Calculated properties

PET-OMat-S (machine-learned potential) run on C2 Hf2 N2 Nb1 Ta1 [R3m], SL with (m, n) = (1, 1) finished: volume = 11.6 Å³/atom
Stillinger-Weber (force field) run on CdZnSe2 [P63mc] finished: volume = 25.1 Å³/atom